trigonal ScAgSe2 (scandium silver selenide) in P-3m1 (P = 3 GPa) was studied in PBEsol, where its calculated VBM–CBM gap equals 0.25 eV.
Within HSE06, orthorhombic Zn2PtO4 (zinc platinum oxide) in Cmmm is found to have a calculated VBM–CBM gap of 3.12 eV.
Within HSEsol+SOC, trigonal ordered Hf0.5Ti1.5CAs in P3m1 is found to have a calculated VBM–CBM gap of 0.00 eV.
monoclinic YLuSi2O7 in C2 was studied in HSE06, where its calculated VBM–CBM gap equals 6.57 eV.